Computed values

[HSE06] RuNaF₆ (No. 148), +0.5% biaxial strain in the (0001) plane (remark: doubtful: it relaxed to a cell whose proportions differ from the given one's by over 8%): largest spin moment on one atom = 1.894 μB, energy relative to the unstrained cell = 0.014 meV/atom, mean in-plane stress, positive in tension = 0.041 GPa
[RS-DDH] Li2MnSnSe4 (I-4), -1.5% biaxial strain in the (001) plane: largest spin moment on one atom = 4.507 μB